Compound	Space group	Case	Functional	Minimum O-Mo distance [Å]	Minimum O-P distance [Å]	O–vacancy distance (vacancy on the nearest ideal Mo site) [Å]
MoP	No. 187	O at a vacancy trap on the Mo sublattice, 2 Mo and 4 P around the oxygen atom	r2SCAN meta-GGA	2.04	2.44	1.59